Calculated properties

compound; symmetry; case; theory; remark; magnetic moment (q = +6) [μ_B]
monoclinic hafnium(IV) oxide; P21/c; Ti_{Hf}–S_{O} center; HSE06; "S_O–Ti_Hf(+6) may not be converged; the host may rearrange around S_O–Ti_Hf(+6)"; 0